Simulation summary

crystal & case & method & remark & Ti–F distance in the transition state, breaking bond [Å] & fluorine-silicon distance in the activated complex (bond being formed) [Å] & magnitude of the imaginary vibrational wavenumber at the saddle point, slab kept rigid [cm^-1] & net adsorbate charge at the transition state from Bader analysis [e] & ZPVE correction to the forward barrier height [eV] \\
\hline
reaction TiF4* + Si* → TiF3* + SiF* on Si-terminated C54-TiSi2(111) precovered with 8.8 Si per nm² & surface cell area 1.36 nm² & rev-vdW-DF2 & the barrier may be too low, as DFT didn't follow the whole path; DFT didn't follow the whole path & 1.93 & 2.18 & 126 & -0.04 & -0.02 \\